DFT results

| Compound | Space group | System | Functional | Remark | Result |
|---|---|---|---|---|---|
| amorphous InGaZnO4 | - | In atom (bonded to 5 O; to 6 O without the defect; 2.65 Å from the defect) at an O vacancy holding one H (charge -1; as H on metal; the missing O was bonded to 1 In, 1 Ga and 2 Zn; nearest metals Zn at 1.9 Å, Zn at 2.1 Å, In at 2.7 Å, Ga at 2.7 Å and Zn at 3.1 Å) | LAK on r²SCAN geometries | such values missed their lab check, which had only other elements; a learned potential made the glass; metals trap two of the electrons, and in HSE06 such forms are almost never as stable as charge +1 | ¹¹⁵In C_Q -194 MHz |
| 4H-SiC | - | O_i–Mg_Si center, 4H polytype, charge state 0, point group Cs | RPBE at r²SCAN's lattice | - | O-C bond distance at the defect site 1.327 Å |
| gaseous Mo(PhEt)(CO)2⁺ | - | doublet, cation of: dicarbonyl(ethylbenzene)molybdenum | B2GP-PLYP-D3(BJ)//ωB97X-D3(BJ) | - | electronic energy of the S = 3/2 state relative to the S = 1/2 state 0.48 eV |
| gaseous butanal | - | O atom (bonded to C), free gas-phase molecule | r²SCAN on r²SCAN+rVV10 geometries | - | atoms-in-molecules (AIM) charge on O in the ground state -1.14 e; atoms-in-molecules (AIM) charge on O with the core vacancy present and its charge counted -0.62 e |
| bare bixbyite In2O3(111) | - | ligand transfer O* + Hacac → O-H* + acac*, which hands acac to a top In atom (originally bonded to 5 O), 1.78 nm² cell | rev-vdW-DF2//r²SCAN+rVV10 | not checked against measurements | reactant adsorption energy before reaction (negative means binding) -1.12 eV; reaction energy ΔEr from the isolated reactants to the product -1.30 eV; reaction energy (from the separated reactants to the product, in the surface's lowest form found) -1.73 eV |
| clean ruthenium (0001) versus OH-terminated amorphous SiO2 (4.1 OH/nm²) | - | initial uptake of MoCl5 after the inhibitor aniline (100 Pa; a layer with a one-molecule gap in each cell wherever it stays), precursor gas at 10 Pa | transition-state theory on optB88-vdW//r²SCAN+rVV10 (no better than guessing on published processes) | r2SCAN+rVV10 missed its lab check on sticking probabilities; first steps on ideal surfaces, not a film's selectivity; one patch of a glass that a learned potential made; the slab has a lower form; this approach missed its lab check on selectivity; uptake on Ru(0001) may be too high; uptake on SiO2 may be too low | log10[uptake rate on Ru(0001) / uptake rate on SiO2] at 250 °C 0.0; log10[uptake rate on Ru(0001) / uptake rate on SiO2] at 400 °C 0.4; log10[uptake rate on Ru(0001) / uptake rate on SiO2] at 550 °C 1.0 |
| B in place of Al at the 180° domain wall on (10-10) in wurtzite AlN | - | the zigzag inversion boundary IDB*, at +4% biaxial strain across the polar axis, charge 0, one defect per 94 Å² of wall, wall moving held flat | r²SCAN on r²SCAN+rVV10 geometries | not checked against measurements; the path didn't fully converge | energy barrier for the DW to step through the point defect, easy direction of motion 1.947 eV; energy barrier for the domain wall to step through the defect in the harder direction 1.966 eV; highest overall energy barrier for domain-wall motion past the defect in the easier direction 2.096 eV; overall activation energy for the domain wall to cross the defect, harder direction 2.096 eV |
| a-HfO2 with a surface OH coverage of 6.7 per nm² | - | tetrakis(dimethylamido)hafnium adsorbed on a full inhibitor layer of bis(dimethylamino)dimethylsilane (bound by SiMe2(NMe2)2 + H* → SiC4H12N* + C2H7N; 1.7 per nm²), less one molecule per cell,, 1.19 nm² periodic slab, gas held at 10 Pa | transition-state theory on ωB97M-V//r²SCAN+rVV10 | not checked against measurements; one patch of a glass that a learned potential made; with estimated vibrations | lg θeq for molecular adsorption at 250 °C, with no reactions considered -1.7 |
| dissociative ionization of gaseous CHFCl2 into CHFCl + Cl⁺ + 2 e⁻ by electron impact | - | - | PBE0-D3(BJ)//ωB97X-D3(BJ) | - | thermodynamic energy threshold E_thr at 0 K 16.33 eV |
| 2H-WSe2 | - | Vac_W–O_Se center, 2H polytype, at the measured lattice, charge 0, Cs symmetry, local vibrational mode: the highest of 4 | DFT-HSE06 | the ground state's spin is unsure | ω_harm 616 cm-1 |
| HF adsorbed on GaN(0001), with H on three in four of the top Ga atoms | - | molecular adsorbate, areal density 0.95 nm⁻² | rev-vdW-DF2//r²SCAN+rVV10 | not checked against measurements; the slab has an unscreened polarization field | adsorption energy E_ads (negative = exothermic) -0.69 eV |
| a-SiO2 with a surface OH coverage of 4.1 per nm² | - | reaction [C4H9O3P]H* + Ru(EtCp)(dmpd) → [C4H9O3P]Ru(EtCp)* + Hdmpd (Ru(EtCp)(dmpd) = (2,4-dimethylpentadienyl)(ethylcyclopentadienyl)ruthenium) at a full inhibitor layer of butylphosphonic acid (bound by BuPO3H2 + OH* → PC4H10O3* + H2O; 3.4 per nm²), less one molecule per cell,, 1.45 nm² periodic slab, gas held at 10 Pa | transition-state theory on rev-vdW-DF2//r²SCAN+rVV10 | not checked against measurements; from a constrained structure, not a true saddle; one patch of a glass that a learned potential made; the slab has a lower form; with estimated vibrations | log10 of the net rate per site in s⁻¹ at 150 °C, for this reaction in the absence of competing ones -4.0; log10 of the net rate per site in s⁻¹ at 250 °C, for this reaction in the absence of competing ones -3.1; log10 of the net rate per site in s⁻¹ at 350 °C, for this reaction in the absence of competing ones -2.8 |
| the reaction Ti(CH3)Br3* + H* → TiBr3* + CH4* on Al-terminated Al3Ti(110) | - | - | harmonic transition-state theory on optB88-vdW//rev-vdW-DF2 | the same calculation in rev-vdW-DF2 missed its lab check on barriers; the program warned about an electronic state | common logarithm of the rate constant of the back reaction in s⁻¹ per site, at 300 °C and unit coverages 0.1 |
| LuNiAl | P-62m | r2SCAN-optimized geometry | r²SCAN + Boltzmann transport with a constant mean free path | this method missed its lab check; the bands' parts of the mean Hall coefficient nearly cancel, so unequal scattering could change even its sign; so anisotropic that a polycrystal's value can lie far from the mean | apparent carrier conc. n_Hall at 295 K (from magnitude of avg. RH) 10.7 ×10²² cm⁻³; Hall mobility at 295 K normalized to a 1 nm mean free path 0.494 cm²/Vs |
| Cu | Fm-3m | freestanding [110]-oriented nanowire, 1.57 nm in diameter,, 43-atom repeat unit | DFT-r2SCAN | not checked against measurements | energy ΔE above the bulk crystalline phase (T = 0 K) 0.315 eV per atom; effective surface energy γ_eff at 0 K (excess energy per nominal area) 1.74 J m⁻² |
| gas-phase reaction SeH(nPr) → SeH2 + propene | - | - | CCSD(T)//PBE0-D3(BJ) | not checked against measurements | enthalpy of activation, ΔH‡, at T = 298 K for one step 268.2 kJ mol⁻¹ |